First-principles data

Crystal	Symmetry	System	Theory	Remark	Result
gaseous SnClI2⁻	-	singlet, anion of: chlorodiiodotin	ωB97X-D3(BJ)	-	zero-point energy correction 0.054 eV
chlorine–cadmium neutral-atom pair in isolation	-	lowest electronic state found, relative to the separate atoms	scalar-relativistic ωB97M-V	not checked against measurements; the basis may hold a barely bound electron too tightly	interatomic potential energy U(r) at r = 0.45 Å 1999.2 eV
β-Si3N4(0001) with 6.0 NH2 and 6.0 NH per nm²	-	band of the symmetric N-H stretch of weakly hydrogen-bonded NH2 bonded to Si (2 modes per cell) at the reacting site before the step N-H* + SiMe2(NMe2)2 → N-SiMe2(NMe2)* + HNMe2, 1.5 nm² cell	DFT (PBEsol)	-	average length of the bonds undergoing the stretching vibration 1.023 angstrom
Mo$_3$Si	Pm$\bar{3}$n	suspended 0.55 nm diameter [100]-oriented nanowire, 8 atoms per repeat, as Mo6Si2, 300 K, current along the wire	DFT (r2SCAN)	not checked against measurements; magnetic here, unlike the bulk, perhaps spuriously	ballistic Landauer conductance 1.65 G₀; ballistic conductance per unit cross-sectional area 0.535 ×10¹⁵ S/m²; ballistic G/A as a fraction of the bulk value 0.648; conductivity ratio σ/σ$_{bulk}$ assuming equal, constant relaxation times 0.644; G↑/(G↑ + G↓) in the ballistic limit (↑ = majority spin) 40 %